Calculated properties

GGA-PBEsol run on hexagonal dihafnium selenide (Hf2Se) (P6_3/mmc) finished: DOS within ~0.2 eV of E_F = 0.387 states/eV per atom, direction-averaged Drude plasma frequency = 2.466 eV, basal-plane Drude plasma energy ħω_p = 2.796 eV, c-axis unscreened plasma energy = 1.615 eV, directionally averaged resistivity–mean free path product = 28.68 10⁻¹⁶ Ω m², ρλ figure of merit for basal-plane transport = 22.97 10⁻¹⁶ Ω m²
r2SCAN+D3(BJ)-ATM run on CuPO2 (I-42d), on the lattice of CuBO2 finished: DOS within ~0.2 eV of E_F = 0.353 states/eV per atom
rVV10 run on tetragonal ZrGaAl2 (I4/mmm) finished: DOS within ~0.2 eV of E_F = 0.317 states/eV per atom, Fermi velocity averaged over the Fermi surface = 6.621 10⁵ m/s
MGGAC run on tetragonal TiNbVBi (I4/mmm), (100)-plane biaxial strain: +0.5% finished: DOS within ~0.2 eV of E_F = 0.705 states/eV per atom
r²SCAN run on tetragonal Sc3Pt2Zn (P4/mmm) (remark: doubtful) finished: DOS within ~0.2 eV of E_F = 0.473 states/eV per atom
HSE12s run on tetragonal CaYSb (P4/nmm) finished: DOS within ~0.2 eV of E_F = 0.331 states/eV per atom
GGA-PBEsol run on orthorhombic niobium (Nb) (Fddd), (010) plane strained biaxially by +1.5%, remaining dimensions unchanged finished: DOS within ~0.2 eV of E_F = 1.144 states/eV per atom, Fermi velocity averaged over the Fermi surface = 5.410 10⁵ m/s, energy difference ΔE with respect to the unstrained lattice = 9.134 meV atom⁻¹, mean in-plane normal stress in the tension-positive convention = 5.321 GPa
DFT-LDA run on trigonal Cr2MoVN4 (P3m1) finished: DOS within ~0.2 eV of E_F = 0.566 states/eV per atom
HISS run on hexagonal ZrTiGe (P-62m) finished: DOS within ~0.2 eV of E_F = 0.412 states/eV per atom
optB86b-vdW run on Y2PtZn (P4/mmm) finished: DOS within ~0.2 eV of E_F = 0.566 states/eV per atom, Fermi velocity averaged over the Fermi surface = 5.027 10⁵ m/s
OFR2 run on orthorhombic Ta2Al3Si (Fmmm) finished: DOS within ~0.2 eV of E_F = 0.304 states/eV per atom
GGA-PBEsol run on cubic Pb7Si (P-43m) finished: DOS within ~0.2 eV of E_F = 0.272 states/eV per atom
optB88-vdW run on tetragonal NiAu2Zn3 (P4/mmm) finished: DOS within ~0.2 eV of E_F = 0.353 states/eV per atom
rev-vdW-DF2 run on orthorhombic ordered Nb3Mo0.5W1.5 (Amm2) finished: DOS within ~0.2 eV of E_F = 0.778 states/eV per atom
r²SCAN run on monoclinic CrCuTe4 (P2/m), (100) plane strained biaxially by +3%, remaining dimensions unchanged finished: DOS within ~0.2 eV of E_F = 0.276 states/eV per atom, spin polarization near E_F = -10.86 %, highest spin moment of any atom = 3.280 μ_B, energy difference ΔE with respect to the unstrained lattice = 13.82 meV atom⁻¹, mean in-plane normal stress in the tension-positive convention = 2.575 GPa
GGA-PBEsol run on tetragonal NiAgIn4 (P4/mmm), under 1.5 GPa finished: DOS within ~0.2 eV of E_F = 0.365 states/eV per atom
HSE run on tetragonal Ta4N3 (I4/mmm), +2.4% uniaxial strain parallel to [001] finished: DOS within ~0.2 eV of E_F = 0.228 states/eV per atom, energy difference ΔE with respect to the unstrained lattice = 11.73 meV atom⁻¹, uniaxial stress (tension positive) = 12.73 GPa
r²SCAN run on tetragonal Ni2Ag2SnSb (P4mm), at the lattice parameters of Ag2Au2SnSb finished: DOS within ~0.2 eV of E_F = 0.591 states/eV per atom
DFT-LDA run on L12 yttrium trialuminide (Pm-3m) finished: DOS within ~0.2 eV of E_F = 0.293 states/eV per atom, Fermi velocity averaged over the Fermi surface = 8.323 10⁵ m/s
DFT-LDA run on Ta2Mn (P21/m) finished: DOS within ~0.2 eV of E_F = 0.901 states/eV per atom
r²SCAN run on rhombohedral GaAl4As3N2 (R3m) finished: DOS within ~0.2 eV of E_F = 0.082 states/eV per atom
GGA-PBEsol run on Ca2Au3Ga (Pmm2) finished: DOS within ~0.2 eV of E_F = 0.489 states/eV per atom, G_VRH = 22.90 GPa, Young's modulus (Voigt–Reuss–Hill average) = 61.33 GPa, ν_VRH = 0.339, isotropic aggregate V_P = 3.131 km/s, transverse acoustic velocity v_T in polycrystalline form = 1.545 km/s
HSE run on trigonal CaLaPd2As2 (P-3m1), ε = +3.6% along [11-20], all other strain components zero finished: DOS within ~0.2 eV of E_F = 0.229 states/eV per atom, energy difference ΔE with respect to the unstrained lattice = 14.11 meV atom⁻¹, uniaxial stress (tension positive) = 5.575 GPa
WC run on tetragonal SrCa2Ga3 (P4/mmm) (remark: doubtful) finished: DOS within ~0.2 eV of E_F = 0.566 states/eV per atom